With GGA-PBEsol, we obtain for Ba3BiO (Pm-3m) a bulk resistivity at room temperature of 38.1 μΩ cm.